Simulation summary

1. orthorhombic Sc₄AlN₅ (Immm, no. 71), (010) face, 8.9 Å film: RPBE calculated band-gap energy 0.41 eV
2. Hf2SSeTe2 (Cm), neutral S vacancy (site 1 of 2), 24-atom cell: r²SCAN+D3(BJ)-ATM density of states N(E) averaged over approximately EF ± 0.4 eV 0.336 states/eV per atom
3. orthorhombic InGaP₂ (Pmn2₁, no. 31), (100) face, 4.0 Å film: PBEsol conduction band minimum below the vacuum level 3.75 eV
4. rhombohedral CoCuSi₄ (R-3m, no. 166), As-for-Si substitution (As_{Si}) (10-fold site), under +4.5% of biaxial strain in the (0001) plane ({111} on the underlying cubic axes), 1 in 16: SCAN (remark: doubtful: it includes the strain energy of another functional's geometry) substitution energy 0.31 eV
5. rhombohedral MgAg (R-3m, no. 166): PET-OMAD-S (machine-learned potential) heat of formation -0.11 eV atom⁻¹ [lab value: MgAg (β-brass type): formation enthalpy -36.9 kJ/mol, or -0.191 eV/atom (273 K)]
6. pyrite-type nickel diphosphide, (001) face, 5.4 Å film: MACE-MPA-0 (machine-learned potential) specific surface energy 0.86 J/m²
7. cubic Hf₄C₃N (Pm-3m, no. 221): LDA Debye temperature from elastic wave velocities 575.1 K
8. AlNbO4 (Pnc2): r²SCAN (remark: doubtful) electron effective mass 3.26 m_e
9. monoclinic Sc₂Ta₂AlGa₃Si₄ (C2, no. 5): PBE heat of formation -0.27 eV atom⁻¹
10. tetragonal CsRbClBr (P4mm, no. 99): HSE06+D4 calculated band-gap energy 5.83 eV
11. trigonal Cu₂CdSnO₄ (P312, no. 149), neutral Cu-site vacancy (V_{Cu}), 24-atom cell: PBE+rVV10L+U (remark: doubtful) density of states N(E) averaged over approximately EF ± 0.4 eV 0.251 states/eV per atom
12. tetragonal copper thiochromite (I4₁/amd, no. 141), neutral Cu-site vacancy (V_{Cu}), 28-atom cell, from the pure elements: PBEsol E_form 1.20 eV
13. rhombohedral copper chromium disulfide (R3m, no. 160), neutral S-site vacancy (V_{S}) (6-fold site), 28-atom cell: r²SCAN cell spin magnetic moment 21 μ_B, largest on-site spin moment 3.116 μ_B
14. tetragonal AlIn (P4/mmm, no. 123): r²SCAN (remark: doubtful: the cell and its end members may not have kept one structure) enthalpy of mixing ΔH_mix with respect to pure Fm-3m aluminum and Fm-3m indium 204.1 meV atom⁻¹
15. trigonal In₂Ga₂Se₃Te (P3m1, no. 156), Ge-for-Ga substitution (Ge_{Ga}) (site 1 of 2), under -3% of biaxial strain in the (0001) plane (on the ordered crystal's own axes), 12.5% Ge: PBE+D3(BJ) lattice parameter a 3.849 Å, cell parameter along the c axis 16.82 Å, average bond length at the dopant site (4 nearest neighbors) 2.600 Å, volume change per atom 0.113 %
16. monoclinic In₃NP₂ (Pm, no. 6): r²SCAN lattice parameter a 6.854 Å, unit-cell parameter b 3.959 Å, cell parameter along the c axis 9.676 Å, crystallographic density Dx 5.318 g/cc, average nearest-neighbor distance 2.328 Å, lattice parameter β (conventional cell) 90.79 degrees